- In2S2Se in C2/c, (001) surface, 6.0 Å film: DFT-PBEsol electron affinity 4.7 eV
- SrCaSn, (110) thin film, about 11 Å thick, with Mg for the outermost Ca: DFT (LDA) electron affinity 3.2 eV
- HgZn2Te3 in Imm2, (010) surface, 6.6 Å film: vdW-DF3-opt2 electron affinity 4.0 eV
- MgSnN$_2$(110) in I$\bar{4}$2d, 6.8 Å film: DFT (r2SCAN) electron affinity 4.2 eV
- In2AlPAs2 in I-4m2, (100) surface, 6.2 Å film: DFT (LDA) electron affinity 4.8 eV
- GdS$_2$(001) in P2$_1$/c, 11.6 Å film: hybrid DFT (HSE06) electron affinity 3.6 eV
- Pt$_2$S$_3$Se, 2D sheet: DFT (r2SCAN) electron affinity 4.5 eV
- Cu2O in P43212, (101) surface, 10.5 Å film: vdW-DF2 (remark: doubtful: the cells may differ in a second way, such as a distortion that only some of them made, so their differences needn't come from the stated change) electron affinity 5.1 eV [experiment: Cu2O (Pn-3m): electron affinity = 3.1 eV (approximate value)]
- BaSrTe$_2$(11$\bar{2}$0) in R3m, 4.7 Å film: TM electron affinity 2.3 eV
- Ca$_2$AlBiO$_6$(010) in P2$_1$/c, 8.4 Å film: DFT (r2SCAN) electron affinity 5.2 eV
- ZrSnS2Se2 in C2/m, sheet, 1 layer: r²SCAN+rVV10 electron affinity 6.2 eV
- HfSeH2 in R-3m, sheet, 1 layer: rVV10 electron affinity 4.7 eV
- Na$_3$Ba$_3$As$_2$Bi(10$\bar{1}$0) in P$\bar{6}$2m, 21.2 Å film: hybrid DFT (HSE06) electron affinity 1.5 eV
- SrZn$_2$P$_2$(11$\bar{2}$0) in P$\bar{3}$m1, 8.1 Å film: HLE16 electron affinity 2.8 eV
- Cs$_2$Li$_3$Br$_5$(010) in C2/m, 6.5 Å film: DFT-PBEsol electron affinity 1.7 eV
- baryte (BaSO$_4$), (100) surface, 4.4 Å film: optB88-vdW electron affinity 0.9 eV